Calculated properties

1. Pb5S2SeTe2 [I4mm], at 2 GPa: TM average volume per atom 29 Å3/atom